First-principles data

At the GGA-PBEsol level, Pb₂HfTiO₆ [Fm3̄m, #225] (-1.2% uniaxial strain along [110]) shows a strain energy per atom of 0.817 meV/atom and a tension-positive uniaxial stress of -1.948 GPa.